DFT (PBEsol) predicts that TlHfS2Cl [No. 11] (+1.5% uniaxial strain parallel to [010]) (remark: doubtful) has a static dielectric constant of 24.8.
hybrid DFT (HSE06) gives SnGe4Si [Imm2] (at 4.5 GPa) a calculated band gap of 0.68 eV.
PET-OMAD-S (machine-learned potential) predicts that LaBiO2I2 [No. 99] has a shear modulus (Hill average) of 13.99 GPa, a Young's modulus (Hill average) of 35.24 GPa, an elastic constant C11 of 111.6 GPa, an elastic constant C12 of 34.82 GPa, an elastic constant C13 of 4.10 GPa and an elastic constant C33 of 14.15 GPa.
SCAN+rVV10 predicts that TiGa2Al [No. 119] has a formation energy of -0.49 eV per atom.